Simulation summary

HSE06 at r2SCAN's lattice gives N in an interstitial position next to substitutional Ti on the Hf site in m-hafnium oxide (C1-symmetric defect with net charge +3) (remark: the structure may be metastable in r2SCAN) a mean distance from N to 3 O neighbours (for the defect's N, 96-site cell) of 1.399 Å.
r2SCAN predicts that N in an interstitial position in HZO (HfZrO4) (Pc) (polar o-phase, Hf/Zr on alternating (001) planes, q = +3, defect point group C1) has a mean distance from N to 3 O neighbours (for the defect's N) of 1.425 Å and a net spin moment of 0 μB.
HSE06 at r2SCAN's lattice gives an Al vacancy next to substitutional N on the O site in theta-alumina (defect charge +3, O site with coordination number 3, local symmetry Cs) a mean distance from N to 3 O neighbours (for the defect's N) of 1.320 Å.
r2SCAN predicts that a Ga vacancy next to substitutional N on the O site in beta-gallium oxide (defect charge +4, Ga site with CN = 4 and O site with CN = 4, C1 (pseudo-Cs) symmetry) has a mean distance from N to 3 O neighbours (for the defect's N) of 1.255 Å and a net spin moment of 0 μB.